ωB97M-V/SMD//B3LYP-D4 with 12 explicit outer waters run on acid dissociation [WO2F2(H2O)2] ⇌ [WO2F2(OH)(H2O)]⁻ + H⁺ in water (remark: this method missed its lab check; the method's mean absolute error on like measurements is 1.6 log units) finished: acid dissociation exponent at 25 °C = 1.5, standard-state reaction Gibbs free energy (25 °C) = 8.7 kJ/mol
DFT-r2SCAN run on ScAl3 (Pm-3m), Mg_Sc at the (111) SISF, fault vector 1/3[-1-12] (remark: not checked against measurements) finished: ΔE_seg (site adjacent to the fault plane, nearest position, negative = segregation favored) = -0.280 eV, change in fault energy per 1% of sites, estimated for a dilute random solid solution = -5.3 mJ/m²
rev-vdW-DF2 run on CH3CHOH adsorbed on Ir(111) already carrying 11.6 F adatoms per square nanometre, supercell area of 1.03 nm² finished: Bader net charge Q_ads = 0.28 e, adsorbate-induced work function change = -0.96 eV, top harmonic vibrational frequency of the adsorbed species = 3030 cm-1
LAK on r2SCAN geometries run on amorphous In-Ga-Zn oxide (In:Ga:Zn = 2:1:1), O atom (bonded to 2 In and 1 Ga; 3.09 Å from the defect) at an O vacancy (charge +2; the missing O was bonded to 2 In and 2 Ga; nearest metals In at 2.2 Å, In at 2.5 Å, Ga at 2.5 Å, Ga at 2.6 Å and In at 3.0 Å) (remark: such values missed their lab check; a learned potential made the glass; includes a lasting rearrangement of the glass) finished: electric quadrupole coupling constant C_Q of the O-17 nucleus = 5.32 MHz
ωB97M-V/C-PCM//B3LYP-D4 run on attack of HF2⁻ on SiF3-CH2SiH3 (a cluster representing SiC or SiCO) with Si–C cleavage in water, plus 3 explicit H2O, etchant conc. 1 M, proceeding associatively (remark: this method missed its lab check; the change with temperature is unreliable) finished: log10 of the pseudo-first-order Eyring rate constant per bond in s⁻¹ at 80 °C and 1 mol/L etchant = -5.3
DFT-r2SCAN run on TaN (P-6m2), WC-type phase, stretched in the [2-1-10] direction under uniaxial stress conditions finished: energy relative to the unstrained structure at 15% tensile strain = 332.3 meV atom⁻¹, energy relative to the unstrained structure at 17.5% tensile strain = 427.6 meV atom⁻¹, energy relative to the unstrained structure at 20% tensile strain = 527.6 meV atom⁻¹, energy relative to the unstrained structure at 22.5% tensile strain = 630.1 meV atom⁻¹, energy relative to the unstrained structure at 25% tensile strain = 732.9 meV atom⁻¹, energy relative to the unstrained structure at 27.5% tensile strain = 833.9 meV atom⁻¹
r2SCAN+rVV10 run on bare Si(100), with buckled dimers (p(2×2)), Al atom (in C2H6Al; bonded to 2 C, and to 2 Si of the surface) of reacted AlMe3 (split into C2H6Al (on Si) and CH3 (on Si)), coverage 0.85 per nm² (remark: other products may be lower) finished: Al-C bond length (min) = 1.96 Å, maximum Al–C bond length = 1.97 Å, smallest r(Al–Si) to a substrate atom = 2.58 Å, maximum Al–Si bond distance to the substrate = 2.69 Å, vertical distance above the highest heavy atom of the adsorbate-free surface = 1.7 Å
DFT-r2SCAN run on H_i defect in amorphous In-Zn oxide, cation ratio In:Zn = 2:1, 168-atom supercell, sample 7, E_F at the CBM, referenced to ½H2 (remark: a learned potential made the glass; not checked against measurements; the trap may ionise in a larger cell; includes a lasting rearrangement of the glass) finished: formation energy E_f at the most favorable site for OH with two neighboring trapped electrons at charge -1 = 0.55 eV
PBEsol (partly with r2SCAN force constants) + T-matrix and Boltzmann transport run on beta-Ga2O3 (C2/m), La on Ga's site, octahedral Ga site, neutral, 1e20 defects/cm³, averaged over directions (remark: the same calculation in r2SCAN missed its lab check) finished: κ_lat at room temperature with the defects modeled as pure mass disorder = 15.7 W/m-K, κ_lat at room temperature with the defect modeled as a pure force-constant perturbation = 12.5 W/m-K
CCSD(T) with measured sublimation enthalpies and rev-vdW-DF2's formation energy of the solid run on the reaction Nb(CH3)3Cl2(g) + 3 SiH3CH3(g) → NbSi2(s) + SiCl2(g) + 3/2 H2(g) + 6 CH4(g) finished: ΔH_298K for the reaction = -4.50 eV
scalar-relativistic r2SCAN run on Br–Os pair (neutral atoms, isolated), most stable electronic state found, plus sign indicates excess positive charge on the Os side finished: permanent dipole moment (PDM) at R = 1.4 Å = -0.38 D, permanent dipole moment (PDM) at R = 1.5 Å = 0.29 D, permanent dipole moment (PDM) at R = 1.6 Å = 0.35 D, permanent dipole moment (PDM) at R = 1.8 Å = 0.54 D, permanent dipole moment (PDM) at R = 2 Å = 0.95 D, permanent dipole moment (PDM) at R = 2.2 Å = 1.57 D
r2SCAN+rVV10 run on GaN (wurtzite), Sc content 33.3% of cation sites, (0001) layer biaxially strained by +3%, one quasi-random Ga32Sc16N48 structure, one polar domain finished: clamped-ion term e33^(0) = -0.68 C m⁻², relaxed-ion minus clamped-ion piezoelectric constant e33 = 3.50 C m⁻², clamped-ion elastic stiffness constant c33 = 328 GPa